{"formula": "theta-Al₂O₃", "case": "vacant aluminum site, charge 0, spin 3/2, on the Al site with 4 O at a mean 1.77 Å, about C2 symmetry, nucleus: O with 4 Al at 1.81 to 2.03 Å, 2.63 Å from the atom with the most spin, mean of 4 alike", "xc": "hybrid DFT (HSE06)", "remark": "the ground state is unsure", "p-projected spin magnetization within the atom's PAW sphere [electrons]": 0.025}
{"formula": "two-atom system of uncharged Rb and Re in free space", "case": "lowest-energy state found, ratio of the interatomic potential to the unscreened nuclear repulsion", "xc": "scalar-relativistic r2SCAN", "remark": "not checked against measurements", "screening function at an interatomic distance of 0.8 Å": 0.0117, "screening function at an interatomic distance of 0.9 Å": 0.00816, "screening function at an interatomic distance of 1 Å": 0.00572}